Calculated properties

Within r2SCAN, Ca6GaAl(100) surface in No. 139 (13.1 Å film) is found to have a surface energy σ of 0.59 J/m^2. Within HSE06, Mg3ZrCu4(10-10) surface in No. 166 (6.4 Å film) (remark: doubtful: it includes the strain energy of another functional's geometry) is found to have a surface energy σ of 1.41 J/m^2. RhPtCu4(110) surface in No. 123 (3.8 Å film) was studied in TM (remark: doubtful: it includes the strain energy of another functional's geometry), where its surface energy σ equals 2.37 J/m^2. The (100) surface of Ga2Al3O8 in C2/m (13.5 Å film) was studied in HSEsol (remark: doubtful: it includes the strain energy of another functional's geometry), where its surface energy σ equals 1.15 J/m^2. Within HSE03, NbPd2(010) surface in No. 71 (9.8 Å film) (remark: doubtful: it includes the strain energy of another functional's geometry) is found to have a surface energy σ of 2.40 J/m^2. ScZrTe(101) surface in No. 129 (10.9 Å film) was studied in LDA (remark: doubtful: it includes the strain energy of another functional's geometry), where its surface energy σ equals 1.68 J/m^2. Within HSE12s, RhPt3(100) surface in No. 139 (7.8 Å film) (remark: doubtful: it includes the strain energy of another functional's geometry) is found to have a surface energy σ of 2.10 J/m^2. ZrPdAg(11-20) surface in No. 194 (7.1 Å film) was studied in EAM (force field), where its surface energy σ equals 1.37 J/m^2. Within MACE-MPA-0 (machine-learned potential), HfV2O6(110) surface in No. 12 (6.5 Å film) is found to have a surface energy σ of 0.50 J/m^2. Within PBEsol, NiTeS2(11-20) surface in No. 166 (5.1 Å film) is found to have a surface energy σ of 0.48 J/m^2. Within PBEsol, MnCu3Al6(11-20) surface in No. 156 (4.1 Å film) is found to have a surface energy σ of 1.44 J/m^2. Within r2SCAN+SOC, CaPtSiGe2(100) surface in No. 107 (4.4 Å film) (remark: doubtful: it includes the strain energy of another functional's geometry) is found to have a surface energy σ of 0.87 J/m^2. Within BLYP, the (010) surface of AuAsTe4 in C2/m (8.4 Å film) (remark: doubtful: it includes the strain energy of another functional's geometry) is found to have a surface energy σ of 0.19 J/m^2. The (010) surface of SrZn2F6 in C2/m (6.0 Å film) was studied in r2SCAN, where its surface energy σ equals 0.52 J/m^2. Nb2IrAl3(10-10) surface in No. 194 (4.5 Å film) was studied in HSE06 (remark: doubtful: it includes the strain energy of another functional's geometry), where its surface energy σ equals 2.08 J/m^2. Mg2Ga2Al3(010) surface in No. 12 (10.1 Å film) was studied in PET-MAD-S 1.6 (machine-learned potential), where its surface energy σ equals 0.98 J/m^2.